PET-OMat-S (machine-learned potential) run on ZnNa2SiTe4 in I-4 finished: bulk modulus B0 = 22 GPa
HSE06 run on Hf2CSb in P6_3/mmc finished: bulk modulus B0 = 156 GPa
PET-OMat-S (machine-learned potential) run on Co-Pt-Cu compound Co2Pt2Cu in Imm2 finished: bulk modulus B0 = 195 GPa
EAM (force field) run on CoAgCu6 in P2/m finished: bulk modulus B0 = 123 GPa